Computed values

Within DFT-r2SCAN, TiWRu2 (Fm-3m) (no spin) is found to have an E_f of -0.20 eV per atom. MgMnO₂(OH)₂ (P2₁/c) was studied in r2SCAN+rVV10, where its E_f equals -1.96 eV per atom. Within DFT-PBE, Ag2Te (Im-3m) is found to have an E_f of 0.10 eV per atom. When Ag2Te (orthorhombic) is measured, the formation enthalpy is -36 kJ/mol, or -0.124 eV/atom (298 K). Na₂GeSe₃ (P2₁/c) was studied in r2SCAN+rVV10, where its E_f equals -0.89 eV per atom. Within DFT-r2SCAN, Sc₆Co₆Ni₁₆Al (Fm3̄m) is found to have an E_f of -0.34 eV per atom. Within DFT-PBE, WFe₃B₂ (P6/mmm) is found to have an E_f of -0.18 eV per atom. titanium pyroarsenate (C2) was studied in r2SCAN+D4, where its E_f equals -1.93 eV per atom. Within DFT-r2SCAN, Rb2CuBr6 (C2/c) is found to have an E_f of -1.01 eV per atom.